Computed values

Task: estimate the RPBE result for LiNbO3 (LN) (space group R3c) (LiNbO3-type crystal, 1D strain normal to (0001), transverse cell dimensions held constant) (remark: not checked against measurements; in r2SCAN an instability sets in before the peak).
Answer: uniaxial-strain ideal strength σ_ideal at the first Cauchy stress maximum 16.7 GPa and nominal tensile strain at the stress maximum 13.5 %

Task: estimate the HSE06 on r2SCAN geometries result for Si3N4 (space group P63/m) (β-Si3N4-type structure, in uniaxial strain normal to (11-20), lateral lattice held) (remark: not checked against measurements).
Answer: ideal uniaxial strength at zero transverse strain (estimated at the strain where the r2SCAN stress peaks) 59.8 GPa

Q: What does DFT (PBEsol) give for Cu (copper) (space group Fm-3m) (strained along the (100) plane normal, no lateral cell relaxation) (remark: not checked against measurements; in r2SCAN an instability sets in before the peak)?
A: The uniaxial-strain ideal strength σ_ideal at the first Cauchy stress maximum is 28.2 GPa and the nominal tensile strain at the stress maximum is 33 %.

Task: estimate the HSE06 on r2SCAN geometries result for GaN (gallium(III) nitride) (space group P6_3mc) (wurtzite, uniaxial strain perpendicular to the (0001) plane, in-plane lattice parameters fixed) (remark: not checked against measurements).
Answer: ideal uniaxial strength at zero transverse strain (estimated at the strain where the r2SCAN stress peaks) 33.6 GPa

Q: What does RPBE give for SiO2 (silicon dioxide) (space group P3_121) (α-quartz type, uniaxial deformation normal to (11-20), no lateral cell relaxation) (remark: not checked against measurements; the crystal gives way abruptly)?
A: The uniaxial-strain ideal strength σ_ideal at the first Cauchy stress maximum is 36.4 GPa and the nominal tensile strain at the stress maximum is 25.5 %.

Task: estimate the HSE06 on r2SCAN geometries result for Ga2O3 (gallia) (space group C2/m) (β-gallia structure, lattice parameters b < c < a, monoclinic angle 104°, uniaxially strained normal to the (100) plane, laterally clamped) (remark: not checked against measurements; in r2SCAN an instability sets in before the peak).
Answer: ideal uniaxial strength at zero transverse strain (estimated at the strain where the r2SCAN stress peaks) 13.6 GPa

Task: estimate the DFT (PBEsol) result for Si (space group Fd-3m) (in uniaxial strain normal to (100), lateral lattice held) (remark: not checked against measurements).
Answer: uniaxial-strain ideal strength σ_ideal at the first Cauchy stress maximum 27.1 GPa and nominal tensile strain at the stress maximum 30 %

Q: What does DFT (r2SCAN) give for TaN (tantalum mononitride) (space group P-6m2) (WC-type crystal, 1D strain normal to (10-10), transverse cell dimensions held constant) (remark: not checked against measurements)?
A: The uniaxial-strain ideal strength σ_ideal at the first Cauchy stress maximum is 65.0 GPa, the nominal tensile strain at the stress maximum is 18 % and the ideal-strength-to-longitudinal-modulus ratio (σ_ideal/M) is 0.096.

Task: estimate the DFT (r2SCAN) result for Ir (space group Fm-3m) (in uniaxial strain normal to (100), lateral lattice held) (remark: not checked against measurements; in r2SCAN an instability sets in before the peak).
Answer: uniaxial-strain ideal strength σ_ideal at the first Cauchy stress maximum 59.4 GPa, nominal tensile strain at the stress maximum 21 % and ideal-strength-to-longitudinal-modulus ratio (σ_ideal/M) 0.094

Task: estimate the DFT (r2SCAN) result for HfO2 (hafnium dioxide) (space group P2_1/c) (baddeleyite, a < b < c, β = 100°, uniaxial strain perpendicular to (100), transverse lattice vectors fixed) (remark: not checked against measurements; in r2SCAN an instability sets in before the peak; the crystal gives way abruptly).
Answer: uniaxial-strain ideal strength σ_ideal at the first Cauchy stress maximum 35.1 GPa and nominal tensile strain at the stress maximum 12.4 %

Task: estimate the DFT (r2SCAN) result for CoSi2 (cobalt disilicide) (space group Fm-3m) (fluorite-type structure, in uniaxial strain normal to (111), lateral lattice held) (remark: not checked against measurements; in r2SCAN an instability sets in before the peak; the crystal gives way abruptly).
Answer: uniaxial-strain ideal strength σ_ideal at the first Cauchy stress maximum 39.4 GPa and nominal tensile strain at the stress maximum 33.8 %

Q: What does RPBE give for Al2O3 (aluminium oxide) (space group R-3c) (corundum structure, uniaxial strain perpendicular to (11-20), in-plane lattice parameters fixed) (remark: not checked against measurements; in r2SCAN an instability sets in before the peak)?
A: The uniaxial-strain ideal strength σ_ideal at the first Cauchy stress maximum is 33.6 GPa and the nominal tensile strain at the stress maximum is 15 %.

Task: estimate the DFT (PBEsol) result for Ru (ruthenium metal) (space group P6_3/mmc) (strained along the (0001) plane normal, no lateral cell relaxation) (remark: not checked against measurements; in r2SCAN an instability sets in before the peak).
Answer: uniaxial-strain ideal strength σ_ideal at the first Cauchy stress maximum 59.2 GPa and nominal tensile strain at the stress maximum 18 %

Q: What does DFT (PBEsol) give for TiN (space group Fm-3m) (in uniaxial strain normal to (110), lateral lattice held) (remark: not checked against measurements; in r2SCAN an instability sets in before the peak)?
A: The uniaxial-strain ideal strength σ_ideal at the first Cauchy stress maximum is 60.2 GPa and the nominal tensile strain at the stress maximum is 30 %.

Task: estimate the DFT (PBEsol) result for GaAs (space group F-43m) (in uniaxial strain normal to (110), lateral lattice held) (remark: not checked against measurements).
Answer: uniaxial-strain ideal strength σ_ideal at the first Cauchy stress maximum 14.3 GPa and nominal tensile strain at the stress maximum 24 %

Q: What does DFT (r2SCAN) give for MoSi2 (moly disilicide) (space group I4/mmm) (C11b phase, strained along the (110) normal, no lateral cell relaxation) (remark: not checked against measurements; in r2SCAN an instability sets in before the peak)?
A: The uniaxial-strain ideal strength σ_ideal at the first Cauchy stress maximum is 40.3 GPa, the nominal tensile strain at the stress maximum is 21 % and the ideal-strength-to-longitudinal-modulus ratio (σ_ideal/M) is 0.086.

Q: What does HSE06 on r2SCAN geometries give for C (carbon) (space group Fd-3m) (strained along the (111) plane normal, no lateral cell relaxation) (remark: not checked against measurements)?
A: The ideal uniaxial strength at zero transverse strain (estimated at the strain where the r2SCAN stress peaks) is 98.9 GPa.